## Cu2Fe [No. 11]
PBEsol results
remark: not the ground state
DOS within ~0.4 eV of EF: 1.081 states/eV per atom
max. atomic spin moment ms: 2.454 Bohr magnetons

## O6Sn2W [No. 136]
LAK results
DOS within ~0.4 eV of EF: 0.207 states/eV per atom